Computed values

## IrO2 (P4_2/mnm), mode I cleavage on (100), rutile-type structure, cut between atomic planes 0.53 Å apart, with O outermost on both sides
r²SCAN results
remark: r2SCAN probably overstates the clean faces' magnetism
maximum atomic moment m_max at a rigid cleavage opening of 2.6 Å: 0.29 μ_B
maximum atomic moment m_max at a rigid cleavage opening of 3.6 Å: 0.30 μ_B
maximum atomic moment m_max in the large-separation limit of rigid cleavage: 0.30 μ_B

## uncovered (111) face of iridium, O atom (bonded to 3 Ir of the surface) of the adsorbed product of the step MoO2Cl2 → MoOCl2* + O*, coverage 0.98 per nm²
r²SCAN on r²SCAN+rVV10 geometries results
remark: the product may have lower forms
Bader charge on O in the ground state: -0.77 e
Bader charge of O with the core hole (hole charge included): -0.62 e
number of electrons gained by the adsorbate on core-hole formation from Bader analysis, which overestimates the charge transfer: 0.87

## the reaction Ru(dmpd)2* + O* → Ru(dmpd)* + CH3C(CH2)CHC(CH3)CH2O* on Ru(0001), dmpd: 2,4-dimethylpentadienyl
rev-vdW-DF2 results
remark: this method puts whole depositions too far uphill
ΔE of reaction with adsorbates at infinite separation: -1.88 eV

## β-Ga2O3 (C2/m), Hf on Ga's site next to a vacancy of O, on the Ga site with 6 O neighbours at a mean 2.00 Å and the O site with 3 Ga neighbours at a mean 1.87 Å, net spin 1 μB at charge +2 and 0 μB at charge +1, in a metastable form at charge +2
DD-r²SCAN results
remark: one charge is never the lowest (negative U); the pair isn't bound at some charges; such values missed their lab check
E_em^vert (e⁻ capture, initial q = +2): 1.67 eV
vertical photoionisation energy for electron release from charge state +1: 4.64 eV

## silicon (100) surface in the 2×1 reconstruction with one chlorine atom at each end of every dimer, etch step FNO(g) → F (held as an anion, near the surface but with no covalent bond to it) + NO (near the surface, with no covalent bond to it), with none of the surface's bonds parted, where the NO is held as a cation (the first reaction of FNO near the Si-Si back bond of (*Si)2(*SiCl)SiCl), 1.18 nm² cell
HSE06-D3(BJ)//r²SCAN+rVV10 results
remark: its k-points omit Γ, so the gap may be too wide; the saddle may be that of another motion
calculated thin-slab energy gap at the reaction saddle point, taking surface states into account: 1.14 eV

## Zn2SnO4 (P4122) doped with Hf on 3.12% of the Zn sites (7.7×10²⁰ cm⁻³), periodic array of neutral dopants, site beside 6 O, at the undoped r2SCAN lattice, no spin-orbit coupling
LAK on r²SCAN geometries results
remark: not checked against measurements
mean energy of the Hf d level in the conduction band relative to the VBM: 5.30 eV
bottom of the Hf d level in the conduction band, measured from the valence band maximum: 4.98 eV
E_max(Hf d level in CB) − E_v: 5.71 eV
occupancy of the Hf d level in the conduction band: 0.0 %
projection of the conduction-band Hf d level onto the Hf atom: 43 %

## Zn interstitial near the amorphous HfO2/amorphous InGaZn4O7 interface, 0.5 Å into the amorphous HfO2 from interface 2, bonded to 5 O at charge +2
HISS results
remark: one site in one model; shallow levels aren't counted
thermodynamically stable charge state for all Fermi levels in the gap of amorphous InGaZn4O7: 2 e

## amorphous In-Ga oxide (In:Ga = 3:1), O atom (bonded to 2 In and 1 Ga; 2.85 Å from the defect) at an O vacancy (charge 0; the missing O was bonded to 2 In and 1 Ga; nearest metals In at 1.9 Å, In at 2.1 Å, Ga at 2.1 Å, In at 3.4 Å and In at 3.5 Å)
HSE06 on r²SCAN geometries results
remark: such values missed their lab check; a learned potential made the glass; it may ionize in a larger cell
C_Q(¹⁷O): 6.02 MHz

## OsSi (Pm-3m), unsupported (100) film with a thickness of 1.03 nm, made, 7 atomic layers, both faces Si-terminated, 300 K, current along [011]
PBEsol + non-self-consistent spin-orbit coupling on rescaled r²SCAN geometries results
remark: not checked against measurements; functionals differ widely on its moments
conductance per unit width in the ballistic limit: 10.4 G₀/nm
specific ballistic conductance G_b/A: 0.783 ×10¹⁵ S/m²
conductance per unit cross section relative to bulk in the ballistic limit: 2.29
(σ/τ)/(σ/τ)_bulk at equal constant τ: 1.06

## GaCl2 + NC4H8 dissociation channel of the isolated GaCl2(NC4H8) molecule, ligand: pyrrolidino
CCSD(T)//ωB97X-D3(BJ) results
remark: not checked against measurements
bond cleavage energy at 0 K: 3.29 eV

## surface-hydroxylated (0001) α-Al2O3 (areal density of bridging OH = 15.3 nm⁻²), Al atom (bonded to 3 N, and to O of the surface) of intact adsorbed Al(NMe2)3, coverage 0.73 per nm²
PBEsol ΔSCF on r²SCAN+rVV10 geometries results
remark: its lab check passed, but had no case like this; its calibration, in a metal, may not carry over
Al 2p3/2 core ionization energy (relative to the vacuum level of the surface with no adsorbate, calibrated using one experimental peak): 77.27 eV

## GaN, As_N-Mg_Ga associate, in its lowest form at each charge
HSE results
remark: the pair may not be bound; not checked against measurements
(0/-) level relative to the valence band maximum: 1.32 eV
d(E_T − E_V)/dp, 0/-1 level: 4 meV/GPa
shift per unit pressure of the (0/-1) trap depth measured from the conduction band edge, E_C − E_T: 34 meV/GPa

## Ti3SiC2 (P6_3/mmc), vacancy-mediated migration of Ta, starting from Ta on Si's site and a vacancy of Si, whose lowest pair has Ta moved to Ti's site
RPBE on r²SCAN geometries results
remark: the same calculation in r2SCAN missed its lab check
activation energy of diffusion at a fixed vacancy concentration: 1.09 eV

## monoclinic HfO2, Ba_Hf-H_i associate, charge 0, spin 1/2, about C1 symmetry, nucleus: O with 3 Hf at 2.05 to 2.12 Å, 2.65 Å from the atom with the most spin
PBEsol on HSE06 geometries results
remark: this charge is never the stable one
isotropic hyperfine interaction with the oxygen-17 nucleus: -5.32 MHz
A_dip(¹⁷O) (A∥ = A_iso + 2A_dip): -5.94 MHz
¹⁷O quadrupole coupling constant: -0.46 MHz
Voronoi atomic spin population ρ: 0.037 electrons

## Fe_2 cluster on TiN(111) with O at 100% of the next-layer N sites, unreacted with the surface
RPBE results
remark: the same calculation in r2SCAN+rVV10 missed its lab check; an idealized termination
energy of the heaped or upright form relative to the flat-lying form: 0.33 eV

## atomic N adsorbed on Al/Ni-terminated NiAl(110) precovered with 7.5 Al(CH3) per nm², 0.94 nm² cell
rev-vdW-DF2 results
shortest N-Al distance (adsorbate N, surface Al): 1.93 angstrom
shortest N-Ni distance (adsorbate N, surface Ni): 1.93 angstrom

## the aqueous cleavage of the In-O bond of InF2(H2O)-OIn(OH)2(H2O) (a cluster model of In2O3) by acid hydrolysis with H3O⁺, 3 further explicit waters, etchant at 1 mol/L, hydrolysis
ωB97M-V/SMD//B3LYP-D4 results
remark: this method missed its lab check; the metal has fewer neighbors than in many solids, so may react far more easily than its film; the metal may hold too few waters; ωB97M-V's barriers on metals are below measured ones; forms with a further bridge, which can be much lower, were left out
gas-phase electronic contribution to the activation free energy at 25 °C: 55.7 kJ/mol
solvation part of ΔG_act (continuum model, T = 25 °C): -8.8 kJ/mol
zero-point correction to the Gibbs free energy barrier at 25 °C: -0.4 kJ/mol
thermal enthalpy part of the Gibbs energy barrier at 25 °C: -3.2 kJ/mol
−TΔ‡S (25 °C): 6.0 kJ/mol

## Sc in place of one Si atom 3.8 Å below the Co/Si-terminated CoSi2(110) surface
rev-vdW-DF2 results
h_Sc above the clean-surface top atomic plane: -3.68 angstrom
Sc off-centering distance: 0.12 angstrom
shortest Sc–Co distance: 2.42 angstrom
shortest Sc–Si distance: 2.73 angstrom
AIM atomic charge q_Sc: 1.32 e
largest shift in a host atom's position: 0.24 angstrom

## TaN (P-62m), He_i center, most stable site, He taken from He gas
PBEsol on rescaled r²SCAN geometries results
remark: not checked against measurements
solution energy E_sol excluding zero-point energy: 4.76 eV
solution energy including r2SCAN zero-point energy: 4.94 eV

## 4H-SiC, As_Si-C_i associate, in its lowest form at each charge
HSE results
remark: the spin is unsure; the pair may not be bound; its two charges lie on unlike sites or axes; not checked against measurements
(+/0) level relative to the valence band maximum: 1.69 eV
d(E_T − E_V)/dp, +1/0 level: -8 meV/GPa
shift per unit pressure of the (+1/0) trap depth measured from the conduction band edge, E_C − E_T: 11 meV/GPa

## AlN, substitutional vanadium impurity at the Al site, charge -1, spin 3/2, about C1 symmetry, nucleus: Al with 4 N at 1.84 to 1.90 Å, 3.13 Å from the atom with the most spin
DD-PBE0 on HSE06 geometries results
²⁷Al C_Q: -3.98 MHz
Voronoi atomic spin population ρ: 0.008 electrons

## siloxane-bridged (0001) face of α-quartz SiO2, starting bare, with an added HF loading of 4.9 per nm², recoil ejection of SiF2 from the surface, kick along the outward normal to the group SiF2 as a whole, which has 2 Si-O bonds to the surface and whose Si lies 1.34 Å below the highest atom, 1.44 nm² cell at 0 K, one trajectory after a recoil of 17.77 eV, the departing fragment being the kicked atoms with any ligands that hung on them, less any that have broken away
r²SCAN molecular dynamics results
remark: may be off, as the trajectory didn't conserve energy well
F_restore on the departing fragment, t = 7.51 fs: 8.30 eV/Å
F_restore on the departing fragment, t = 16.42 fs: 9.54 eV/Å
F_restore on the departing fragment, t = 25.98 fs: 9.48 eV/Å
F_restore on the departing fragment, t = 42.45 fs: 5.25 eV/Å
F_restore on the departing fragment, t = 78.45 fs: -0.55 eV/Å
F_restore on the departing fragment, t = 153.45 fs: -1.11 eV/Å

## W substituting for Mo at the tetragonal MoSi2(110)/Ti-terminated TiN(111) coincidence interface, one solute atom per 0.71 nm², matched at 4:9 surface cells, rotated by 0.1°, TiN strained by 0.9% and 0.6%
r²SCAN results
remark: this method missed its lab check; an idealized interface, with no sites tried inside the TiN; the conductor would break within itself first
Rice-Wang strengthening energy per solute atom (positive = strengthening, negative = embrittling), solute remaining on the MoSi2 surface: 0.05 eV
areal change in work of separation caused by the solute (negative if embrittling), solute on the MoSi2 fracture surface: 0.01 J/m^2

## amorphous In-Ga oxide (In:Ga = 1:2), O atom (neighbours Ga at 1.83 Å (which has 4 O), In at 2.08 Å (5 O), In at 2.20 Å (6 O)), defect-free, quenched sample 3
r²SCAN ΔSCF results
remark: not checked against measurements; a learned potential made the glass
XPS chemical shift ΔE_b of the O 1s level relative to its mean in the defect-free film: -0.54 eV